With r²SCAN, we obtain for Si11C (space group #8) (+4.5% shear strain between [010] and [001]) an average nearest-neighbor distance of 2.199 Å, a min. Si–1NN distance of 1.976 Å and a longest Si–neighbour distance in the first coordination sphere of 2.443 Å.